Simulation summary

Ba₂Ir₂Zn₃Ga (Cm, No. 8) was studied in r2SCAN, where its N(EF) with SOC equals 0.62 per eV per atom.

Within r2SCAN+rVV10, CaRhBi3 (Amm2) is found to have a N(EF) with SOC of 0.50 per eV per atom.

Ba8SrAu6 (R-3) was studied in r2SCAN+rVV10, where its N(EF) with SOC equals 0.54 per eV per atom.

Within r2SCAN+rVV10, MnTi₅Te₁₀ (P-1, No. 2) is found to have a N(EF) with SOC of 0.51 per eV per atom.

Within r2SCAN, MnRuSn₄ (I422, No. 97) is found to have a N(EF) with SOC of 0.44 per eV per atom.

Ti₃TaFe₂ (P4/mmm, No. 123) was studied in r2SCAN, where its N(EF) with SOC equals 0.65 per eV per atom and its atomisation energy per atom including spin-orbit effects equals 5.23 eV per atom.

Mg₂MnPt₉ (P4/mmm, No. 123) was studied in r2SCAN, where its N(EF) with SOC equals 0.79 per eV per atom and its atomisation energy per atom including spin-orbit effects equals 4.98 eV per atom.

WCoP (P-62m, No. 189) was studied in r2SCAN, where its N(EF) with SOC equals 0.65 per eV per atom and its atomisation energy per atom including spin-orbit effects equals 5.55 eV per atom.

Within r2SCAN+rVV10, KPdPuSe₃ (Cmcm, No. 63) is found to have a N(EF) with SOC of 0.56 per eV per atom.

Ba₅Au₃ (C2/m, No. 12) was studied in r2SCAN, where its N(EF) with SOC equals 0.87 per eV per atom.

Pt₄Au (R-3m, No. 166) was studied in r2SCAN, where its N(EF) with SOC equals 1.25 per eV per atom.

MnPtCu₂ (I-4m2, No. 119) was studied in r2SCAN, where its N(EF) with SOC equals 0.24 per eV per atom and its atomisation energy per atom including spin-orbit effects equals 4.37 eV per atom.

Within r2SCAN, MgTa₂Ir₂ (P4/mbm, No. 127) is found to have a N(EF) with SOC of 0.57 per eV per atom and an atomisation energy per atom including spin-orbit effects of 6.40 eV per atom.

Within r2SCAN+rVV10, SrZrBi3 (Pbcm) is found to have a N(EF) with SOC of 0.54 per eV per atom.

HfMnIr2 (Fm-3m) was studied in r2SCAN, where its N(EF) with SOC equals 0.18 per eV per atom and its atomisation energy per atom including spin-orbit effects equals 6.31 eV per atom.

Within r2SCAN, Zr₅Ru₄Pt (P4/mmm, No. 123) is found to have a N(EF) with SOC of 0.61 per eV per atom and an atomisation energy per atom including spin-orbit effects of 6.50 eV per atom.